First-principles data

[DFT (LDA)] VCu3 (Fm-3m): volume = 11.3 Å³/atom
[DFT (LDA)] Ca2 O8 Sn1 Ti2 (C2/m, no. 12), -1.5% uniaxial deformation along [001] (remark: doubtful): electron effective mass = 2.19 m_e